{"formula": "MgBi2Te4", "sg": "R-3m", "xc": "HSE06 hybrid DFT", "calculated least direct gap [eV]": 1.01}